Simulation summary

Ca$_{2}$Bi$_{2}$AlBO$_{8}$ (Cm) was studied in r²SCAN-L (remark: doubtful: it includes the strain energy of another functional's geometry), where its energy of mixing from CaBiBO4 and CaBiAlO4 in the C2/m structure equals 14.77 meV/atom.